{"formula": "Zr2NiP2", "sg": "P63/mmc, no. 194", "case": "(10-10) slab, 6.5 Å thick film", "xc": "DFT-LDA", "remark": "doubtful", "D(E) averaged from about 0.2 eV below to about 0.2 eV above EF [states/eV per atom]": 0.468}
{"formula": "ZrNb2Mo2", "sg": "Cmcm, no. 63", "case": "(001) slab, 7.0 Å thick film", "xc": "HSE03", "D(E) averaged from about 0.2 eV below to about 0.2 eV above EF [states/eV per atom]": 0.971}
{"formula": "V2WRh", "sg": "P4/mmm, no. 123", "xc": "r²SCAN", "D(E) averaged from about 0.2 eV below to about 0.2 eV above EF [states/eV per atom]": 1.069}
{"formula": "Rh2CuAl", "sg": "Fm-3m, no. 225", "xc": "rev-vdW-DF2", "D(E) averaged from about 0.2 eV below to about 0.2 eV above EF [states/eV per atom]": 0.994, "average vF [10⁵ m/s]": 3.440}
{"formula": "ordered NbAs0.5P0.5", "sg": "Imm2, no. 44", "case": "(010) slab, 10.2 Å thick film", "xc": "rMS-RPBEl", "D(E) averaged from about 0.2 eV below to about 0.2 eV above EF [states/eV per atom]": 0.579}
{"formula": "Mg6CuZn", "sg": "I4/mmm, no. 139", "case": "(100) slab, 8.8 Å thick film", "xc": "HSE", "remark": "doubtful", "D(E) averaged from about 0.2 eV below to about 0.2 eV above EF [states/eV per atom]": 0.313}
{"formula": "RhPd5", "sg": "Cmmm, no. 65", "case": "(010) slab, 5.8 Å thick film", "xc": "WC", "D(E) averaged from about 0.2 eV below to about 0.2 eV above EF [states/eV per atom]": 2.241}
{"formula": "LaRh4Sn6", "sg": "I-42m", "case": "(001) surface, 14.4 Å film", "xc": "rVV10", "D(E) averaged from about 0.2 eV below to about 0.2 eV above EF [states/eV per atom]": 0.564}
{"formula": "LaPdHg", "sg": "P-62m, no. 189", "case": "(10-10) slab, 13.4 Å thick film", "xc": "SCAN+rVV10", "D(E) averaged from about 0.2 eV below to about 0.2 eV above EF [states/eV per atom]": 0.728}
{"formula": "Nb2CuAl3", "sg": "P63/mmc, no. 194", "case": "(10-10) slab, 13.3 Å thick film", "xc": "HSE", "D(E) averaged from about 0.2 eV below to about 0.2 eV above EF [states/eV per atom]": 0.313}
{"formula": "CaY2As2", "sg": "P4/mbm, no. 127", "xc": "r2SCAN+D3(BJ)", "D(E) averaged from about 0.2 eV below to about 0.2 eV above EF [states/eV per atom]": 0.218}
{"formula": "BaRh2In", "sg": "R-3m", "case": "(11-20) surface, 4.6 Å film", "xc": "r²SCAN", "D(E) averaged from about 0.2 eV below to about 0.2 eV above EF [states/eV per atom]": 0.979}
{"formula": "AgAl3", "sg": "Pmmn", "case": "(100) surface, 7.3 Å film", "xc": "GGA-PBEsol", "remark": "doubtful", "D(E) averaged from about 0.2 eV below to about 0.2 eV above EF [states/eV per atom]": 0.265}
{"formula": "Ti5Ru", "sg": "P4/mmm, no. 123", "case": "(110) slab, 6.4 Å thick film", "xc": "GGA-PBEsol", "D(E) averaged from about 0.2 eV below to about 0.2 eV above EF [states/eV per atom]": 1.407}
{"formula": "TaWCo4", "sg": "P-3m1, no. 164", "case": "(10-10) slab, 4.0 Å thick film", "xc": "r²SCAN", "D(E) averaged from about 0.2 eV below to about 0.2 eV above EF [states/eV per atom]": 0.958, "spin polarization P close to the Fermi level [%]": -28.06, "largest single-site spin moment (m_max) [μ_B]": 1.672}
{"formula": "Ni5Ge", "sg": "Cmme, no. 67", "case": "(110) slab, 8.1 Å thick film", "xc": "HSEsol", "D(E) averaged from about 0.2 eV below to about 0.2 eV above EF [states/eV per atom]": 0.265, "spin polarization P close to the Fermi level [%]": 1.09, "largest single-site spin moment (m_max) [μ_B]": 0.964}